crystal  symmetry  case  theory  remark  result
4H-SiC  P63mc  Cl on C's site next to interstitial F, on the quasi-cubic site of C, net spin 0 μB at charge +2 and 1 μB at charge +1  r²SCAN  this method missed its lab check  transition level above valence band (+2/+1) 1.79 eV; transition level below conduction band (+2/+1) 0.82 eV
wurtzite gallium(III) nitride  P63mc  tantalum in an interstitial position, M_tot = 0 μ_B at q = +5, M_tot = 1 μ_B at q = +4  DD-r²SCAN  the same atoms are lower as another defect; an unsure charge correction  transition level above valence band (+5/+4) 0.83 eV; transition level below conduction band (+5/+4) 2.86 eV
3C-gallium(III) phosphide  -  substitutional niobium on the gallium site  r²SCAN with HSE06 band edges  less sure for a partly filled d or f shell; a charge may not be stable  transition level above valence band (+2/+1) 0.10 eV; transition level below conduction band (+2/+1) 2.16 eV
diamond cubic elemental silicon  -  platinum-fluorine pair (Pt_Si–F_i), lowest-energy configuration for each charge state  DD-r²SCAN  -  transition level above valence band (0/-1) 0.72 eV; pressure coefficient of the transition level's height above the valence band (0/-1) -32 meV/GPa; pressure coefficient of the transition level's depth below the conduction band (0/-1) 15 meV/GPa
zinc-blende gallium(III) arsenide  -  magnesium-hydrogen pair (Mg_Ga–H_i), lowest-energy configuration for each charge state  r²SCAN  the pair may not be bound; one charge would lose its carrier to a band  transition level above valence band (0/-2) 1.05 eV; pressure coefficient of the transition level's height above the valence band (0/-2) -18 meV/GPa; pressure coefficient of the transition level's depth below the conduction band (0/-2) 129 meV/GPa
wurtzite zinc(II) oxide  P63mc  substitutional iridium on the zinc site, M_tot = 1 μ_B at q = +2, M_tot = 2 μ_B at q = +1  HISS  this method missed its lab check  transition level above valence band (+2/+1) 1.82 eV; transition level below conduction band (+2/+1) 1.64 eV
ceria (cerium(IV) oxide)  Fm-3m  substitutional copper on the cerium site  DD-RSH-CAM  less sure for a partly filled d or f shell; r2SCAN misplaces the host's 4f levels; an unsure finite-size correction; this method missed its lab check  transition level above valence band (+5/+4) 0.70 eV; transition level below conduction band (+5/+4) 4.44 eV
InGaZnO4  P2/m  Sn on Ga's site next to a vacancy of In, with its cations ordered, on the In site with 6 O neighbours at a mean 2.19 Å, net spin 2 μB at charge 0 and 1 μB at charge -1  DD-r²SCAN  one charge is never the lowest (negative U); the same atoms are lower as another defect  transition level above valence band (0/-1) 1.71 eV; transition level below conduction band (0/-1) 2.37 eV
baddeleyite-type hafnium dioxide  -  vacancy-hydrogen pair (V_O–H_i), O site in a shell of 4 Hf, mean radius 2.20 Å, charge states -1 and -2 with net moments of 0 μB and 1 μB respectively  DD-r²SCAN  -  transition level above valence band (-1/-2) 5.93 eV; transition level below conduction band (-1/-2) 0.65 eV
substitutional N on the O site in amorphous Ga-Zn-O (Ga:Zn = 1:1)  -  mean for 3 sites with 1 gallium and 3 zinc next to the oxygen being replaced  HSE  a learned potential made the glass; not checked against measurements, and a related check on crystals missed  transition level above valence band (+1/-1) 1.53 eV
tetragonal ordered AlSb0.5As0.5  P-4m2  potassium in an interstitial position, chemically ordered alloy  DD-RSH-CAM + a hydrogenic model with r²SCAN's band mass  a lower state may be missing; spin-orbit coupling matters here, and is left out; this method missed its lab check  transition level above valence band (+1/0) 1.40 eV; transition level below conduction band (+1/0) 0.02 eV
orthorhombic silicon carbodiimide nitride (Si2CN4)  Aea2  substitutional ruthenium on the silicon site  DD-RSH-CAM  less sure for a partly filled d or f shell; a charge may not be stable; the carriers may be the host's own  transition level above valence band (+2/+1) 0.30 eV; transition level below conduction band (+2/+1) 7.16 eV; transition level above valence band (-3/-4) 7.44 eV; transition level below conduction band (-3/-4) 0.02 eV
monoclinic ZrO2  P21/c  Mg on Zr's site next to Y on Zr's site, in its lowest form at each charge  HSE  its two charges lie on unlike sites or axes; not checked against measurements  transition level above valence band (0/-1) 1.12 eV; pressure coefficient of the transition level's height above the valence band (0/-1) -5 meV/GPa; pressure coefficient of the transition level's depth below the conduction band (0/-1) 1 meV/GPa
free-standing 2H-MoS2 monolayer with an adsorbed Nb atom  -  -  r²SCAN+rVV10  such values missed their lab check  transition level above valence band (+2/+1) -0.16 eV; transition level below conduction band (+2/+1) 1.93 eV; transition level relative to the vacuum level (+2/+1) -6.32 eV
an extra Cd atom in amorphous Si3N4  -  mean over cells' lowest sites  DD-PBE0 on r²SCAN geometries  not checked against measurements; a learned potential made the glass; the guest binds to a flaw of the glass in some cells  transition level above valence band (+2/0) 2.26 eV
an extra Ti atom in hydrogenated amorphous silicon carbonitride (SiCN:H) with 39% H  -  mean over cells' lowest sites  PBEsol on r²SCAN geometries  not checked against measurements; the glass is a bond-switching model; inside a band  transition level above valence band (+3/+2) -0.50 eV